DFT results

Task: estimate the PBEsol ΔSCF on r²SCAN+rVV10 geometries result for a surface N atom (bonded to 3 Al, and to Zr of the adsorbate; level with the adsorbate-free surface's top heavy atom; one of 2 alike) beside intact adsorbed ZrCl4 on clean AlN(10-10) surface (surface concentration Γ = 1.08 nm⁻²) (remark: its lab check passed, but had no case like this).
Answer: N 1s binding energy (referenced to the vacuum level of the adsorbate-free surface, calibrated to one measured line) 401.67 eV and binding energy offset of the nitrogen 1s photoemission peak from the substrate's own peak 0.31 eV

Q: What does r²SCAN ΔSCF on r²SCAN+rVV10 geometries give for an N atom (bonded to 2 C and Si; one of 4 alike) of gaseous tetrakis(dimethylamino)silane (Si(NMe2)4) (isolated-molecule calculation)?
A: The E_B(N 1s) (E_vac = 0, calibrated to one experimental line) is 403.56 eV, the N 1s core-level shift with respect to N bound to 3 H atoms in gaseous NH3 is -1.96 eV, the N 1s CLS in the initial-state approximation, relative to N bonded to 3 H in an isolated NH3 molecule is -0.19 eV and the final-state term of ΔBE(N 1s) vs. gas-phase NH3 (reference N bonded to 3 H) is -1.77 eV.

Task: estimate the r²SCAN ΔSCF result for an N atom (bonded to 6 Ti at 2.07 to 2.42 Å; 2.2 Å into the electrode from the electrode's outer plane) in a stack of TiN(001)/a-Al2O3/TiN(001) (+5.2 O/nm²) (remark: atoms' shifts narrowly missed their lab check; one small model of the interface; the stack has a lower, rebuilt form).
Answer: XPS binding energy of N 1s with respect to the Fermi level, calibrated to a single experimental line 396.91 eV and N 1s binding energy shift relative to the average peak position in the electrode interior -0.38 eV

Task: estimate the PBEsol ΔSCF on r²SCAN+rVV10 geometries result for an N atom (in N2; bonded to N, and to Ru of the surface) of reacted N2O (split into N2 (on Ru) and O (on Al and Ru)) on clean RuAl(110) surface (surface concentration Γ = 1.00 nm⁻²) (remark: its lab check passed, but had no case like this; other products may be lower).
Answer: Fermi-referenced N 1s XPS binding energy calibrated to a single measured peak 400.32 eV

Q: What does RPBE ΔSCF on r²SCAN+rVV10 geometries give for an N atom (bonded to 2 Si and 2 Ni of the surface) of reacted NO (split into N (on Ni and Si) and O (on Si)) on clean (010)-oriented NiSi surface (Pnma convention, b shorter than a and c) (surface concentration Γ = 0.89 nm⁻²) (remark: its lab check passed, but had no case like this; the thin slab distorts; the surface is metastable, as it has a lower form; other products may be lower)?
A: The Fermi-referenced N 1s XPS binding energy calibrated to a single measured peak is 396.63 eV.

Q: What does RPBE ΔSCF on r²SCAN+rVV10 geometries give for an N atom (bonded to 2 N, and to Mo of the surface) of intact adsorbed benzotriazole on uncovered (110) face of molybdenum (surface concentration Γ = 0.89 nm⁻²) (remark: its lab check passed, but had no case like this)?
A: The Fermi-referenced N 1s XPS binding energy calibrated to a single measured peak is 399.11 eV.

Task: estimate the PBEsol ΔSCF on r²SCAN+rVV10 geometries result for a surface N atom (bonded to H and 3 Ga; donating an H bond to N; 1.8 Å below the surface's top heavy atom; one of 6 alike) of NH2/H-terminated GaN(10-10) (one NH2 on each top-layer Ga, one H on each top-layer N) (remark: its lab check passed, but had no case like this).
Answer: E_B(N 1s) (E_vac = 0, calibrated to one experimental line) 402.04 eV and binding energy offset of the nitrogen 1s photoemission peak from the substrate's own peak 0.80 eV

Task: estimate the RPBE ΔSCF on r²SCAN+rVV10 geometries result for an N atom (bonded to H, C and N) of intact adsorbed benzotriazole on uncovered (111) face of iridium (surface concentration Γ = 0.98 nm⁻²) (remark: its lab check passed, but had no case like this).
Answer: Fermi-referenced N 1s XPS binding energy calibrated to a single measured peak 399.56 eV